{"formula": "β-Si3N4", "case": "Cr interstitial migration, path: the lowest for long-range travel along one line, charge +1", "xc": "r2SCAN meta-GGA", "remark": "not checked against measurements", "Em [eV]": 0.14, "pressure derivative of the migration barrier, dE_m/dP [Å³]": 0.1}
{"formula": "Al2La", "sg": "Fd-3m", "case": "Al on La's site paired with one La vacancy", "xc": "DFT (PBEsol)", "remark": "the same calculation in r2SCAN missed its lab check on diffusion in compounds", "Em [eV]": 1.26, "Q (formation plus migration), stoichiometric crystal at 300 °C [eV]": 4.23}
{"formula": "wurtzite AlN", "sg": "P63mc", "case": "As migration by the vacancy mechanism, path: the lowest for long-range travel within one plane, on N's site, paired with a vacancy of N, charge +1", "xc": "DD-r2SCAN", "remark": "not checked against measurements", "Em [eV]": 5.24}
{"formula": "hafnon (HfSiO4)", "case": "P interstitial migration, path: the lowest for long-range travel along one line, charge -1", "xc": "HSE06 hybrid DFT", "remark": "not checked against measurements", "Em [eV]": 1.02, "pressure derivative of the migration barrier, dE_m/dP [Å³]": 0.0, "strain derivative of the migration barrier for biaxial strain in the (001) plane (tensile positive) [meV/%]": -89, "minimum strain derivative of the migration barrier over orientations, uniaxial stress along [100] (tensile strain positive) [meV/%]": -118, "(∂Em/∂ε)_max over orientations, uniaxial stress along [100], tension positive [meV/%]": 33}
{"formula": "W2C", "sg": "P-31m", "case": "Co interstitial migration", "xc": "optB86b-vdW on r2SCAN geometries", "remark": "not checked against measurements", "activation energy for migration in three dimensions [eV]": 2.11, "highest saddle-point energy along the Co diffusion path relative to bulk Co [eV]": 4.43}
{"formula": "ZB GaAs", "case": "H interstitial migration, path: the lowest for long-range travel, charge +1", "xc": "r2SCAN meta-GGA", "Em [eV]": 0.67}
{"formula": "Zr", "sg": "P63/mmc", "case": "Cu migration by the interstitial mechanism", "xc": "r2SCAN meta-GGA", "remark": "not checked against measurements; a lower path may be missing; activation energies built on it missed their lab check", "activation energy for migration in three dimensions [eV]": 0.23}
{"formula": "HfN", "sg": "Fm-3m", "case": "Ag migration by the vacancy mechanism, on Hf's site, paired with a vacancy of Hf", "xc": "RPBE on r2SCAN geometries", "remark": "not checked against measurements; activation energies built on it missed their lab check", "activation energy for migration in three dimensions [eV]": 3.36, "peak energy of the highest impurity–vacancy exchange step, measured from the most strongly bound impurity–vacancy pair [eV]": 0.41}